Calculations on TlCaBiI6 (P312) with r2SCAN+rVV10 yield an in-plane (ab) hole effective mass of 1.3 mₑ and an effective hole mass along the crystallographic c axis of 3.0 mₑ.
With r2SCAN+U, we obtain for Na4Y3MoO8 (R-3m) an in-plane (ab) hole effective mass of 2.3 mₑ and an effective hole mass along the crystallographic c axis of 4.0 mₑ.
Calculations on Ca2ThH8 (Immm) with r²SCAN yield a mh* along a of 0.34 mₑ, a hole eff. mass (b direction) of 0.72 mₑ and an effective hole mass along the crystallographic c axis of 1.7 mₑ.
With r2SCAN+U, we obtain for Mg(VO)4(PO4)4 (P1) a mh* along a of 2.7 mₑ.
Calculations on NaTlSiF6 (P312) with r²SCAN yield an in-plane (ab) hole effective mass of 2.3 mₑ and an effective hole mass along the crystallographic c axis of 1.1 mₑ.
Calculations on RbMnNpBr6 (P-31c) with r2SCAN+U+rVV10 yield an in-plane (ab) hole effective mass of 42 mₑ.
With r2SCAN+rVV10, we obtain for Rb2Sc2ZrTe6 (C2/m) a mh* along a of 0.24 mₑ, a hole eff. mass (b direction) of 0.25 mₑ and a hole effective mass mh* normal to the (001) plane of 9.4 mₑ.
With r2SCAN+rVV10, we obtain for ordered Hg0.5Zn0.5Se (P-4m2) an in-plane (ab) hole effective mass of 0.50 mₑ and an effective hole mass along the crystallographic c axis of 0.63 mₑ.
With r²SCAN, we obtain for Na4CuPt3O8 (C2/m) a hole eff. mass (b direction) of 3.4 mₑ, a hole effective mass perpendicular to the bc plane of 3.6 mₑ and an effective hole mass along the crystallographic c axis of 8.2 mₑ.
With r²SCAN, we obtain for Li3HoEr2Se6 (C2/m) a hole effective mass mh* normal to the (001) plane of 0.37 mₑ, a mh* along a of 1.8 mₑ and a hole eff. mass (b direction) of 1.8 mₑ.
With r2SCAN+rVV10, we obtain for RbScIn2Cl6 (R-3) an in-plane (ab) hole effective mass of 3.4 mₑ and an effective hole mass along the crystallographic c axis of 4.5 mₑ.
Calculations on Rb2AgF6 (I4/mmm) with r²SCAN yield an in-plane (ab) hole effective mass of 29 mₑ and an effective hole mass along the crystallographic c axis of 30 mₑ.
With r2SCAN+rVV10, we obtain for CsRb2Hg2Br7 (I4/mmm) an in-plane (ab) hole effective mass of 0.42 mₑ.
Calculations on PaGeO4F (C2/m) with r²SCAN yield a mh* at 20° from [101] of 1.3 mₑ, a mh* at 2° from [10−1] of 4.4 mₑ and a hole eff. mass (b direction) of 5.8 mₑ.
With r²SCAN, we obtain for Na5MoO4N (Cmcm) a mh* along a of 10 mₑ, an effective hole mass along the crystallographic c axis of 11 mₑ and a hole eff. mass (b direction) of 37 mₑ.
With r2SCAN+rVV10, we obtain for Sr2(O2)Br3 (C2/m) a mh* along a of 8.7 mₑ, a hole eff. mass (b direction) of 16 mₑ and a hole effective mass mh* normal to the (001) plane of 21 mₑ.
With r2SCAN+U, we obtain for Sr2VMoO6 (Cmme) a mh* along a of 1.1 mₑ, an effective hole mass along the crystallographic c axis of 5.1 mₑ and a hole eff. mass (b direction) of 17 mₑ.
Calculations on BaTaSbO6 (P-31c) with r²SCAN yield an in-plane (ab) hole effective mass of 3.2 mₑ and an effective hole mass along the crystallographic c axis of 2.2 mₑ.
Calculations on K3Ag3As2 (R-3m) with r2SCAN+rVV10 yield an in-plane (ab) hole effective mass of 0.74 mₑ and an effective hole mass along the crystallographic c axis of 1.6 mₑ.
Calculations on NaAl(CN2)2 (Pbcn) with r²SCAN yield a hole eff. mass (b direction) of 1.6 mₑ, an effective hole mass along the crystallographic c axis of 3.7 mₑ and a mh* along a of 7.1 mₑ.
With r²SCAN, we obtain for RbAuF4 (I4/mcm) an in-plane (ab) hole effective mass of 6.8 mₑ and an effective hole mass along the crystallographic c axis of 13 mₑ.
With r²SCAN, we obtain for Na3MnRh2S6 (C2/m) a mh* along a of 1.4 mₑ, a hole eff. mass (b direction) of 5.1 mₑ and a hole effective mass mh* normal to the (001) plane of 14 mₑ.
Calculations on K2AgIrCl6 (R-3) with r2SCAN+rVV10 yield an in-plane (ab) hole effective mass of 2.7 mₑ and an effective hole mass along the crystallographic c axis of 2.6 mₑ.
With r2SCAN+rVV10, we obtain for Cs2K2HgBi2 (R-3m) an in-plane (ab) hole effective mass of 1.7 mₑ and an effective hole mass along the crystallographic c axis of 1.0 mₑ.
With r2SCAN+rVV10, we obtain for DyTmH2Cl4 (P-6m2) an in-plane (ab) hole effective mass of 2.3 mₑ and an effective hole mass along the crystallographic c axis of 1.4 mₑ.
Calculations on Zn3BeTe4 (I-42m) with r2SCAN+rVV10 yield an in-plane (ab) hole effective mass of 0.48 mₑ and an effective hole mass along the crystallographic c axis of 0.47 mₑ.
Calculations on Sr2YNbO6 (C2/m) with r²SCAN yield a valence-band hole effective mass at an angle of 14° to c of 2.2 mₑ, a hole eff. mass (b direction) of 3.6 mₑ and a hole effective mass at 14° from the a* axis of 4.8 mₑ.
Calculations on Sm10S19 (P42/n) with r²SCAN yield an in-plane (ab) hole effective mass of 1.2 mₑ.
With r2SCAN+rVV10, we obtain for CH4FMgNa3O7P2 (P21/m) a hole eff. mass (b direction) of 3.9 mₑ.
Calculations on C7H8O2S2 (P21/c) with r2SCAN+rVV10 yield a hole eff. mass (b direction) of 1.3 mₑ, a mh* along a of 1.5 mₑ and a hole effective mass mh* normal to the (001) plane of 4.2 mₑ.
Calculations on LaAsS (Pnma) with r²SCAN yield a mh* along a of 0.21 mₑ, a hole eff. mass (b direction) of 0.70 mₑ and an effective hole mass along the crystallographic c axis of 16 mₑ.
With r²SCAN, we obtain for ErPO4 (I41/amd) an in-plane (ab) hole effective mass of 2.3 mₑ and an effective hole mass along the crystallographic c axis of 8.1 mₑ.